Computed values

| Compound | Symmetry | System | Method | Remark | Result |
|---|---|---|---|---|---|
| Al3GaP4 | P-43m | - | GFN1-xTB (tight binding) | - | volume 21.7 Å³ per atom |
| TiCrO4 | Cmmm | - | PBE | - | energy of formation -2.40 eV per atom |
| Co2HfSi2(1 0 0) slab | I4/mmm | 5.5 Å film | PBEsol | - | surface energy 2.85 J/m² |
| MnRuP2(0 0 1) slab | P21/m | 12.0 Å film | PBEsol | doubtful | mean distance to the nearest neighbour 2.265 Å; distance between the film's outermost nuclei 11.24 Å; shortest distance between two atoms 2.212 Å |